First-principles data

4H-CSi, C-site Ca, 4H, C(h) site, q = +2, Ca off-center, no phonon–carrier scattering, orientational average by PBEsol (partly with r2SCAN force constants) + T-matrix and Boltzmann transport (remark: the same calculation in r2SCAN missed its lab check on dopants that give free carriers; the defect's scattering is probably a little low; may not be converged in the phonon mesh; rough, as its electronic state depends on the k-points) => lattice thermal conductivity at 300 K (1e17 defects/cm³) 421 W/(m K), lattice thermal conductivity at 300 K (1e18 defects/cm³) 392 W/(m K), lattice thermal conductivity at 300 K (1e19 defects/cm³) 284 W/(m K), lattice thermal conductivity at 300 K (1e20 defects/cm³) 135 W/(m K)
GaInO$_4$Zn in R3m, Zn-site Pb, ordered model, q = +2, n$_{def}$ = 1×10²⁰ cm⁻³, without phonon-carrier scattering by r2SCAN + T-matrix and Boltzmann transport (remark: this method missed its lab check on dopants that give free carriers; the defect's scattering is probably a little low; the real, disordered material conducts heat much less well) => lattice thermal conductivity at 300 K (perpendicular to c) 18.2 W/(m K), lattice thermal conductivity at 300 K (along c) 12.8 W/(m K)
Si, substitutional Ir, defect charge -1, carrier-phonon scattering not included by r2SCAN + T-matrix and Boltzmann transport (remark: this method missed its lab check on dopants that give free carriers; rough, as its electronic state depends on the k-points) => lattice thermal conductivity at 300 K (1e17 defects/cm³) 160 W/(m K), lattice thermal conductivity at 300 K (1e18 defects/cm³) 140 W/(m K), lattice thermal conductivity at 300 K (1e19 defects/cm³) 94.4 W/(m K), lattice thermal conductivity at 300 K (1e20 defects/cm³) 37.8 W/(m K)
OZn, Zn-site Ba, neutral defects, 1 × 10²⁰ cm⁻³, directionally averaged by PBEsol (partly with r2SCAN force constants) + T-matrix and Boltzmann transport (remark: the same calculation in r2SCAN missed its lab check; may not be converged in the phonon mesh) => lattice thermal conductivity at 300 K (with only the defect's mass change) 35.9 W/(m K), lattice thermal conductivity at 300 K (with only the defect's force-constant change) 27.9 W/(m K)
MgO, interstitial Al, +1 charge state, 1 × 10²⁰ defects per cm³, excluding phonon scattering by free carriers by r2SCAN + T-matrix and Boltzmann transport (remark: this method missed its lab check on dopants that give free carriers; the defect's scattering is probably a little low) => lattice thermal conductivity at 300 K (free paths limited by boundaries to 20 nm) 12.8 W/(m K), lattice thermal conductivity at 300 K (free paths limited by boundaries to 100 nm) 17.8 W/(m K), lattice thermal conductivity at 300 K (free paths limited by boundaries to 1000 nm) 23.1 W/(m K)
alpha-Al2O3 in R-3c, V on Al's site, neutral, 2 unpaired electrons, 1e20 defects/cm³ by HSE06 (partly with r2SCAN force constants) + T-matrix and Boltzmann transport (remark: the same calculation in r2SCAN missed its lab check; leaves out scattering by the defect's spin or reorientation) => lattice thermal conductivity at 300 K (perpendicular to c) 34.2 W/(m K), lattice thermal conductivity at 300 K (along c) 35.3 W/(m K)
monoclinic O$_2$Zr in P2$_1$/c, O-site H, O site with CN = 3, q = +1, defect conc. 1E20/cm3, excl. free-carrier scattering, a axis shortest and c longest by HSE06 (partly with r2SCAN force constants) + T-matrix and Boltzmann transport (remark: the same calculation in r2SCAN missed its lab check on dopants that give free carriers; the defect's scattering is probably a little low; the host's anharmonic force constants fit less well than usual) => lattice thermal conductivity at 300 K (along b) 11.0 W/(m K)
GaSb, interstitial Cu, defect charge +1, carrier-phonon scattering not included by PBEsol (partly with r2SCAN force constants) + T-matrix and Boltzmann transport (remark: the same calculation in r2SCAN missed its lab check on dopants that give free carriers; the defect's scattering is probably a little low; the host's gap nearly or wholly closes in this functional) => lattice thermal conductivity at 300 K (1e17 defects/cm³) 29.9 W/(m K), lattice thermal conductivity at 300 K (1e18 defects/cm³) 29.6 W/(m K), lattice thermal conductivity at 300 K (1e19 defects/cm³) 27.4 W/(m K), lattice thermal conductivity at 300 K (1e20 defects/cm³) 18.8 W/(m K), lattice thermal conductivity at 300 K (1e21 defects/cm³) 8.88 W/(m K)